We ran optB88-vdW//r²SCAN+rVV10 on bis(acetylacetonato)dioxomolybdenum adsorbed on a full inhibitor layer of acetylacetone (enol) (bound by Hacac → C5H7O2* + ½ H2; 2.7 per nm²), less one molecule per cell, on bare W(110) (1.48 nm² cell) (remark: not checked against measurements) and found that its E_ads of the molecule (negative = bound) is -4.25 eV.
When the reaction [C6H5N]H* + MoO2(acac)2 → [C6H5N]MoO2(acac)* + Hacac (MoO2(acac)2 = bis(acetylacetonato)dioxomolybdenum) at a full inhibitor layer of aniline (bound by aniline + OH* → C6H6N* + H2O; 4.5 per nm²), less one molecule per cell, on amorphous Al2O3 with 7.2 OH per 100 Å² of surface (simulation cell cross-section 1.11 nm²) is calculated with HSE06-D3(BJ)//r²SCAN+rVV10 (remark: not checked against measurements; one patch of a glass that a learned potential made; the slab has a lower form), the transition-state energy relative to the separated reactants is 0.89 eV, the final-state energy with products adsorbed, relative to reactants at infinite separation is -0.67 eV and the ΔE_r for non-interacting reactants going to non-interacting products is -0.14 eV.
When the reaction C2H5S* → C2H5* + S* at a full inhibitor layer of diethyl sulfide (bound by Et2S → C2H5S* + C2H5*; 2.5 per nm²) on bare Ru(0001) (1.57 nm² cell) is calculated with optB88-vdW//r²SCAN+rVV10 (remark: r2SCAN+rVV10 missed its lab check on layers' densities and losses), the activation energy is 0.51 eV.
We ran r²SCAN+rVV10 on the reaction Ru(acac)(CO)2* + H2 → RuH(CO)2* + Hacac on β-Si3N4(0001) with 6.0 OH and 6.0 NH per nm², carrying the product of O-H* + Ru(acac)2(CO)2 → O-Ru(acac)(CO)2* + Hacac (1.50 nm² cell) (remark: the precursor's own reaction is doubtful; the slab has a lower form) and found that its d_TS(H–O) of the bond formed in the reaction is 1.27 Å, its d_TS(Ru–H) of the bond formed in the reaction is 1.68 Å, its transition-state distance of the cleaved H-H bond is 1.09 Å, its Ru-O interatomic distance at the TS geometry (shorter of two bonds broken in the reaction) is 2.09 Å, its ruthenium–oxygen distance in the transition state for the longer of the two such bonds broken in the reaction is 2.25 Å and its lower limit of the transition-state imaginary frequency is 1127 1/cm.
We ran transition-state theory on optB88-vdW//r²SCAN+rVV10 on the reaction O-H* + MoCl5 → O-MoCl4* + HCl at a full inhibitor layer of trimethoxy(propyl)silane (bound by Si(nPr)(OMe)3 + H* → SiC5H13O2* + CH4O; 2.5 per nm²) on amorphous HfO2 with 6.7 OH per 100 Å² of surface (A = 1.19 nm², P = 10 Pa) (remark: not checked against measurements; from a constrained structure, not a true saddle; one patch of a glass that a learned potential made; the true top may be higher; with estimated vibrations) and found that its decadic logarithm of the rate coefficient in s⁻¹ for reaction out of the adsorbed state at 400 °C is -3.2.
When MoCl5 adsorbed on a full inhibitor layer of acetylacetone (enol) (bound by Hacac + OH* → C5H7O2* + H2O; 2.5 per nm²), less one molecule per cell, on disordered RuO2 layer on Ru(0001), with 3.8 OH per nm² (a model of ruthenium's native oxide) (simulation cell cross-section 1.57 nm²) is calculated with transition-state theory on optB88-vdW//r²SCAN+rVV10 (remark: not checked against measurements; its electronic state is in doubt; one patch of a glass that a learned potential made; with estimated vibrations), the activation energy of non-dissociative desorption at 400 °C (Arrhenius) is 2.26 eV, the log10 of the first-order rate constant for molecular desorption in s⁻¹ at 250 °C is -2.7, the log10 of the first-order rate constant for molecular desorption in s⁻¹ at 400 °C is 2.1 and the log10 of the first-order rate constant for molecular desorption in s⁻¹ at 550 °C is 5.2.
When the reaction Ru(CO)3(dmbd·H)* + H2 → Ru(CO)2(dmbd·H)(H2)* + CO on TiN(111), with a full layer of O in the places of the next N, and H on one O in three, carrying the product of O-H* + Ru(dmbd)(CO)3 → O-Ru(CO)3(dmbd·H)* (simulation cell cross-section 0.93 nm²) is calculated with r²SCAN+rVV10 (remark: not checked against measurements), the transition-state energy relative to the separated reactants is 0.48 eV and the ΔE_r for non-interacting reactants going to non-interacting products is 0.72 eV.
When methoxo(methyl)bis(methylcyclopentadienyl)hafnium adsorbed on amorphous SiO2 with a surface F density of 4.1 nm⁻² (A = 1.45 nm², P = 10 Pa) is calculated with transition-state theory on ωB97M-V//r²SCAN+rVV10 (remark: not checked against measurements; one patch of a glass that a learned potential made; the adsorbed molecule has a nearly broken bond; the slab has a lower form), the log10 θ_mol,eq (fractional, non-reactive) at 250 °C is -8.7.
When the reaction Ru(tmm)(CO)3 → C7H5O3Ru* + H* (by C-H scission; Ru(tmm)(CO)3 = tricarbonyl(trimethylenemethane)ruthenium) on clean (111) facet of Cu (simulation cell cross-section 0.88 nm²) is calculated with optB88-vdW//r²SCAN+rVV10 (remark: r2SCAN+rVV10 missed its lab check on barriers), the transition-state energy relative to the separated reactants is 0.65 eV and the largest E_a from a path minimum is 1.18 eV.
We ran r²SCAN+rVV10 on the reaction B2H6 → B2H5* + H* (with further changes of bonds) on Ge(100)-(2×1), with one H on each dimer atom (1.28 nm² cell) (remark: not checked against measurements; other bonds change too) and found that its final-state energy with products adsorbed, relative to reactants at infinite separation is 1.58 eV.
We ran transition-state theory on r²SCAN+rVV10 on tetrakis(dimethylamido)hafnium adsorbed on a full inhibitor layer of aniline (bound by aniline + OH* → C6H6N* + H2O; 3.3 per nm²) on (0001)-oriented hexagonal La2O3 with a hydroxyl-terminated surface carrying 10.0 OH sites per nm² (simulation cell cross-section 1.20 nm²) (remark: not checked against measurements; the slab has a lower form; the surface has many forms, and lower ones may exist; with estimated vibrations) and found that its activation energy of non-dissociative desorption at 250 °C (Arrhenius) is 0.67 eV, its log10 A (s⁻¹), molecular desorption, 250 °C is 19.1, its log10 of the first-order rate constant for molecular desorption in s⁻¹ at 150 °C is 11.1 and its log10 of the first-order rate constant for molecular desorption in s⁻¹ at 250 °C is 12.6.
We ran r²SCAN+rVV10 on butanethiol adsorbed on clean NiAl(110) (simulation cell cross-section 0.92 nm²) (remark: not checked against measurements) and found that its E_ads of the molecule (negative = bound) is -0.97 eV.